Simulation summary

(01-12)-oriented ZrNb3C4 surface in R-3m, #166, top layer half a plane of C, then half a plane of Nb, half a plane of C and ZrNb by DFT-r2SCAN => shift of the outer C atoms toward the vacuum, relative to the slab midplane -0.22 Å
Y4Sb3 in I-43d, (100) surface, ending in half a plane of Y over Sb by r2SCAN+rVV10 => work function 3.1 eV
Nb in Im-3m, (110) surface, ending in Nb over Nb by DFT-r2SCAN => E_surf 2.2 J/m2 [experiment: Nb (Im-3m): mean surface energy 2.1 J/m² (high temperature, printed temperature unit doubtful)]
SrCa2Ag in Cmcm, (001) surface, ending in Ca over SrAg by DFT-r2SCAN => E_surf 0.5 J/m2
NbBi in Pmma, #51 by r2SCAN+rVV10 => heat of formation 0.0 eV/atom
triclinic BiNbO4, interstitial Bi, defect formation energy minimized over growth conditions by r2SCAN with HSE06 band edges (remark: further charges may be stable) => ΔH_f (E_F = E_VBM + E_g/2) 2.37 eV
zinc-blende SiGe in F-43m, B on Ge's site next to P on Si's site, an ordered alloy by DFT-HSE06 (remark: P_Si(+1) can rearrange into a lower defect) => E_b for B_Ge (q = -1) + P_Si (q = +1) -> (B_Ge–P_Si) (q = 0) (> 0 is attractive) 0.23 eV
(1 1 -1)-oriented BeAs2 surface in C2/c, #15, top layer Be3As3, then 4 As by DFT-r2SCAN => average surface stress (f_xx + f_yy)/2 (positive in tension) 0.3 N/m
BaLa2PtO5 in P4/mbm, Ba vacancy by r2SCAN with HSE06 band edges (remark: further charges may be stable) => (1-/2-) charge transition level above the VBM 0.67 eV, (1-/2-) charge transition level below the CBM 3.00 eV
Ba2InGaO5 in Imma, #74, In-site vacancy by r2SCAN with HSE06 band edges => (3+/2+) charge transition level above the VBM 0.22 eV, (3+/2+) charge transition level below the CBM 2.69 eV, (2-/3-) charge transition level above the VBM 1.08 eV, (2-/3-) charge transition level below the CBM 1.83 eV
β-Ga2O3, substitutional Bi impurity at the Ga site, atomic position 4i: 0.34, 0, 0.19 by DFT-HSE06 (remark: further charges may be stable) => (2+/1+) charge transition level above the VBM 1.85 eV, (2+/1+) charge transition level below the CBM 2.35 eV, (1+/0) charge transition level above the VBM 2.02 eV, (1+/0) charge transition level below the CBM 2.19 eV
In3AlSb4 in I-42m, (001) surface, ending in half a plane of In over 2 Sb, from the bulk band edges by r2SCAN+rVV10 => ionization potential (IP) 4.6 eV